Computed values

With DD-r2SCAN, we obtain for Au_{Hf} in monoclinic HfO2 (overall spin moment 1 μB when the defect charge is -4, 0 μB when it is -5) (remark: it has rearranged away from the named sites; one charge is never the lowest (negative U); an unsure charge correction; such barriers missed their lab check, and real ones can be far lower) a classical barrier for electron capture at charge state -4 (configuration-coordinate diagram) of 0.03 eV and a Marcus-theory energy barrier to electron capture, initial charge -4 of 0.05 eV.